First-principles data

* In3Au5O4 in C2/m, #12: GGA-PBEsol mean distance from the Au site to its 2 nearest neighbours 2.036 Å
* AuCrO2 in C2/m, #12: GGA-PBEsol mean distance from the Au site to its 2 nearest neighbours 2.096 Å
* Na6LiAuS4 in C2/m: GGA-PBEsol (remark: doubtful) mean distance from the Au site to its 2 nearest neighbours 2.315 Å
* InAu7O4 in C2/m, #12: GGA-PBE mean distance from the Au site to its 2 nearest neighbours 2.064 Å